Within r2SCAN, Zr2Pd2Sn (P42/mnm) is found to have a magnetic moment per atom of 0.00 μB/atom.
hexagonal SmBeHS$_2$ (P6$_3$mc) was studied in r2SCAN (remark: 4f moments left out), where its magnetic moment per atom equals 0.00 μB/atom.
TeOBrCl3 (P1) was studied in optB86b-vdW, where its magnetic moment per atom equals 0.00 μB/atom.
NaNbS2 (P-6m2) was studied in r2SCAN+rVV10, where its magnetic moment per atom equals 0.00 μB/atom.
tetragonal Mg$_3$NiO$_4$ (I4/mmm) was studied in r2SCAN+U+rVV10, where its magnetic moment per atom equals 0.00 μB/atom.
monoclinic (C$_3$N$_3$Cl$_3$)(Cl$_2$)$_2$ (Cm) was studied in r2SCAN+D4, where its magnetic moment per atom equals 0.00 μB/atom.
LiAlGe2P4 (I-4) was studied in r2SCAN+rVV10, where its magnetic moment per atom equals 0.00 μB/atom.
PbMn7O12 (Im-3) was studied in r2SCAN, where its magnetic moment per atom equals 1.35 μB/atom.
Within r2SCAN, monoclinic InTa$_9$O$_{24}$ (C2/c) is found to have a magnetic moment per atom of 0.00 μB/atom.
rhombohedral Ca$_2$Y$_2$P$_3$ (R$\bar{3}$m) was studied in r2SCAN+rVV10, where its magnetic moment per atom equals 0.00 μB/atom.
trigonal BiCdSbO$_6$ (P312) was studied in r2SCAN+rVV10, where its magnetic moment per atom equals 0.00 μB/atom.
Within r2SCAN, orthorhombic K$_2$Ca$_2$CuO$_2$(CO$_3$)$_2$ (Fmmm) is found to have a magnetic moment per atom of 0.00 μB/atom.
Within HSEsol, KCaBi (F-43m) is found to have a magnetic moment per atom of 0.00 μB/atom.
hexagonal K$_2$BaP$_6$ (P6/mmm) was studied in r2SCAN+rVV10, where its magnetic moment per atom equals 0.00 μB/atom.
CuAgZn2 (I4/mmm) was studied in r2SCAN, where its magnetic moment per atom equals 0.00 μB/atom.
rhombohedral RbNa$_2$ScF$_6$ (R3) was studied in r2SCAN, where its magnetic moment per atom equals 0.00 μB/atom.